Simulation summary

1. Na₃AsO₂S₂ (space group Cm): r2SCAN+rVV10 total magnetic moment per atom 0.00 μB per atom
2. BaIrN (barium iridium nitride) (space group P4₂/mmc): r2SCAN+D3 total magnetic moment per atom 0.00 μB per atom
3. CdSnSCl₂ (space group Cmcm): r2SCAN total magnetic moment per atom 0.00 μB per atom
4. KCu₂VS₄ (potassium copper vanadium sulfide) (space group Ama2): r2SCAN+rVV10 total magnetic moment per atom 0.00 μB per atom
5. Li₂B₃N₃Br₂ (space group P321): r2SCAN+rVV10 total magnetic moment per atom 0.00 μB per atom
6. inverse spinel MgIn₂O₄ (space group Imma): r2SCAN total magnetic moment per atom 0.00 μB per atom
7. SrGa₂O₄ (strontium gallium oxide) (space group Fd3̄m): HSE06 total magnetic moment per atom 0.00 μB per atom
8. KSnAs (space group Pmn21): r2SCAN total magnetic moment per atom 0.00 μB per atom
9. Li₂MgBr₄ (lithium magnesium bromide) (space group Pmn2₁): r2SCAN total magnetic moment per atom 0.00 μB per atom
10. LiLaAs₂ (lithium lanthanum arsenide) (space group P4/nmm): r2SCAN total magnetic moment per atom 0.00 μB per atom
11. Li₄H₃ (lithium hydride) (space group P3̄m1): rev-vdW-DF2 total magnetic moment per atom 0.00 μB per atom
12. LiRuCuSi (space group R-3m): r2SCAN total magnetic moment per atom 0.00 μB per atom